Calculated properties

r²SCAN gives SrGe2S3 (P-3m1) (remark: doubtful) an average high-frequency dielectric constant of 11.30 and a polarization-averaged long-wavelength refractive index of 3.362.
LDA predicts that SrYInSnO$_{6}$ (R3) has an average high-frequency dielectric constant of 4.263, a polarization-averaged long-wavelength refractive index of 2.065 and a n$_{e}$ − n$_{o}$ of -0.068.
SG4 predicts that Sr2NaO2Br (R-3m) has an average high-frequency dielectric constant of 3.441, a polarization-averaged long-wavelength refractive index of 1.855 and a n$_{e}$ − n$_{o}$ of -0.062.
r²SCAN predicts that Cu$_{2}$ZnI$_{3}$Cl (Cm) has an average high-frequency dielectric constant of 4.716 and a polarization-averaged long-wavelength refractive index of 2.172.